Computed values

At the r2SCAN+rVV10 level, an isolated Cu adatom on Cu(100) biaxially stretched by 3% (remark: this method missed its lab check on metal adatoms) shows a ΔE_ads from the free atom (negative = exothermic) of -3.474 eV.
At the r2SCAN+rVV10 level, a single Mo adatom on one layer of pseudomorphic Ag on Ru(0001) (remark: this method missed its lab check on metal adatoms; the added element's arrangement is assumed) shows a ΔE_ads from the free atom (negative = exothermic) of -2.063 eV.
At the r2SCAN+rVV10 level, a single Co adatom on a single pseudomorphic layer of Nb on Mo(110) (remark: this method missed its lab check on metal adatoms; functionals disagree on its spin; the added element's arrangement is assumed) shows a ΔE_ads from the free atom (negative = exothermic) of -4.160 eV.
According to RPBE, an isolated W adatom on W(110) biaxially stretched by 3% (remark: the same calculation in r2SCAN+rVV10 missed its lab check on metal adatoms) has a ΔE_ads from the free atom (negative = exothermic) of -6.669 eV.